r²SCAN+rVV10 gives orthorhombic Mn3As (No. 63) a ρ_calc of 6.87 g/cm3, a cohesive energy Ec of 3.66 eV per atom and a density of states at the Fermi energy of 0.338 per eV per atom.

r²SCAN predicts that monoclinic Nb3Mo2C (No. 11) has a ρ_calc of 8.74 g/cm3, a formation energy ΔEcp relative to the most competing phases of 65 meV atom⁻¹, a cohesive energy Ec of 6.65 eV per atom and a density of states at the Fermi energy of 0.47 per eV per atom.

r²SCAN gives hexagonal In6Mo7N14 (No. 176) a ρ_calc of 8.27 g/cm3, a cohesive energy Ec of 4.64 eV per atom and a density of states at the Fermi energy of 0.226 per eV per atom.

r²SCAN gives rhombohedral ZrFe3 (No. 160) a ρ_calc of 7.54 g/cm3, a cohesive energy Ec of 5.07 eV per atom and a density of states at the Fermi energy of 0.539 per eV per atom.

As measured, SiS2 (Ibam) has a cohesive energy of 4.21 eV per atom (heats of formation). As measured, SiS2 (orthorhombic, Ibam) has a density of 2.02 g/cm³. r²SCAN predicts that tetragonal SiS2 (No. 122) has a ρ_calc of 2.28 g/cm3, a formation energy ΔEcp relative to the most competing phases of 22 meV atom⁻¹ and a cohesive energy Ec of 4.26 eV per atom.

r²SCAN+rVV10 gives BiSbF (C2/m) a ρ_calc of 6.44 g/cm3, a formation energy ΔEcp relative to the most competing phases of 248 meV atom⁻¹, a cohesive energy Ec of 3.02 eV per atom and a density of states at the Fermi energy of 0.08 per eV per atom.

r²SCAN gives Zn3MnVN4 (Cmc21) a ρ_calc of 5.59 g/cm3, a cohesive energy Ec of 3.96 eV per atom and a density of states at the Fermi energy of 0.115 per eV per atom.

r²SCAN+rVV10 predicts that orthorhombic MgSc2TaS6 (No. 44) has a ρ_calc of 3.81 g/cm3, a formation energy ΔEcp relative to the most competing phases of 61 meV atom⁻¹ and a cohesive energy Ec of 5.46 eV per atom.

r²SCAN+rVV10 predicts that monoclinic TiSn3Sb5 (No. 12) has a ρ_calc of 7.07 g/cm3, a formation energy ΔEcp relative to the most competing phases of 61 meV atom⁻¹, a cohesive energy Ec of 3.35 eV per atom and a density of states at the Fermi energy of 0.37 per eV per atom.

r²SCAN+rVV10 gives TiNi3Sb4 (P-3m1) a ρ_calc of 8.19 g/cm3, a cohesive energy Ec of 4.20 eV per atom and a density of states at the Fermi energy of 0.531 per eV per atom.

r²SCAN gives La8Fe4Ti4GeAsP2N12 (Pm) a ρ_calc of 6.25 g/cm3, a cohesive energy Ec of 5.84 eV per atom and a density of states at the Fermi energy of 0.049 per eV per atom.

r²SCAN predicts that monoclinic NaMgHf3N5 (No. 8) has a ρ_calc of 9.25 g/cm3, a formation energy ΔEcp relative to the most competing phases of 33 meV atom⁻¹ and a cohesive energy Ec of 6.22 eV per atom.

r²SCAN+rVV10 gives triclinic Sc2S5 (No. 2) a ρ_calc of 2.70 g/cm3, a formation energy ΔEcp relative to the most competing phases of 46 meV atom⁻¹, a cohesive energy Ec of 4.94 eV per atom and a density of states at the Fermi energy of 0.06 per eV per atom.

r²SCAN predicts that orthorhombic TiSi3 (No. 63) has a ρ_calc of 3.75 g/cm3, a cohesive energy Ec of 4.96 eV per atom and a density of states at the Fermi energy of 0.207 per eV per atom.

r²SCAN+rVV10 predicts that tetragonal SrCrSb (No. 129) has a ρ_calc of 5.32 g/cm3, a formation energy ΔEcp relative to the most competing phases of 79 meV atom⁻¹ and a cohesive energy Ec of 3.52 eV per atom.

r²SCAN gives monoclinic Ba2InCrN4 (No. 12) a ρ_calc of 5.72 g/cm3 and a cohesive energy Ec of 4.33 eV per atom.

r²SCAN predicts that orthorhombic Sr2AlSbO5 (No. 57) has a ρ_calc of 5.31 g/cm3, a formation energy ΔEcp relative to the most competing phases of 112 meV atom⁻¹ and a cohesive energy Ec of 5.33 eV per atom.

r²SCAN+U+rVV10 predicts that NiFe2Cl6 (C2/c) has a ρ_calc of 3.36 g/cm3 and a formation energy ΔEcp relative to the most competing phases of 2 meV atom⁻¹.

r²SCAN gives orthorhombic V3AlN (No. 63) a ρ_calc of 5.38 g/cm3, a formation energy ΔEcp relative to the most competing phases of 60 meV atom⁻¹, a cohesive energy Ec of 5.21 eV per atom and a density of states at the Fermi energy of 0.60 per eV per atom.

Experiment gives Cr2S3 (phase not stated) a density of 3.8 g/cm³ (at STP) and a cohesive energy of 4.05 eV per atom (heats of formation). r²SCAN+rVV10 gives rhombohedral Cr2S3 (No. 167) a ρ_calc of 3.93 g/cm3 and a cohesive energy Ec of 4.40 eV per atom.

r²SCAN predicts that orthorhombic ThFe2Al3 (No. 65) has a ρ_calc of 6.87 g/cm3, a formation energy ΔEcp relative to the most competing phases of 52 meV atom⁻¹, a cohesive energy Ec of 4.66 eV per atom and a density of states at the Fermi energy of 0.40 per eV per atom.

r²SCAN gives orthorhombic Ba2Sc2Te5 (No. 36) a ρ_calc of 5.12 g/cm3, a formation energy ΔEcp relative to the most competing phases of 68 meV atom⁻¹ and a cohesive energy Ec of 4.30 eV per atom.

r²SCAN+rVV10 predicts that hexagonal CaScTe2 (No. 194) has a ρ_calc of 4.97 g/cm3, a formation energy ΔEcp relative to the most competing phases of 130 meV atom⁻¹, a cohesive energy Ec of 4.37 eV per atom and a density of states at the Fermi energy of 0.32 per eV per atom.

r²SCAN gives triclinic BaWF8 (No. 2) a ρ_calc of 5.20 g/cm3, a formation energy ΔEcp relative to the most competing phases of -17 meV atom⁻¹ and a cohesive energy Ec of 5.00 eV per atom.

r²SCAN gives cubic Sc4C3 (No. 220) a ρ_calc of 3.84 g/cm3, a formation energy ΔEcp relative to the most competing phases of -46 meV atom⁻¹ and a cohesive energy Ec of 6.21 eV per atom.

As measured, NbF3 (Pm-3m) has a density of 4.02 g/cm³. r²SCAN gives orthorhombic NbF3 (No. 65) a ρ_calc of 3.76 g/cm3 and a cohesive energy Ec of 5.31 eV per atom.

r²SCAN gives Ba2PbWO6 (Fm-3m) a ρ_calc of 7.72 g/cm3, a formation energy ΔEcp relative to the most competing phases of 103 meV atom⁻¹ and a cohesive energy Ec of 5.70 eV per atom.

r²SCAN+rVV10 predicts that SnN2O6 (P21/m) has a ρ_calc of 3.27 g/cm3, a formation energy ΔEcp relative to the most competing phases of 211 meV atom⁻¹ and a cohesive energy Ec of 3.95 eV per atom.

r²SCAN predicts that SrMg4 (Fm-3m) (no spin) has a ρ_calc of 2.17 g/cm3, a cohesive energy Ec of 1.78 eV per atom and a density of states at the Fermi energy of 0.502 per eV per atom.

r²SCAN gives Rb6Ti7Te14 (R-3) a ρ_calc of 5.00 g/cm3, a formation energy ΔEcp relative to the most competing phases of 40 meV atom⁻¹, a cohesive energy Ec of 3.56 eV per atom and a density of states at the Fermi energy of 0.28 per eV per atom.

r²SCAN predicts that tetragonal LiMn2CuAs2 (No. 129) has a ρ_calc of 5.29 g/cm3, a formation energy ΔEcp relative to the most competing phases of 46 meV atom⁻¹ and a cohesive energy Ec of 3.40 eV per atom.

r²SCAN gives trigonal Co3NiSn2 (No. 164) a ρ_calc of 9.41 g/cm3, a formation energy ΔEcp relative to the most competing phases of 195 meV atom⁻¹, a cohesive energy Ec of 4.10 eV per atom and a density of states at the Fermi energy of 0.31 per eV per atom.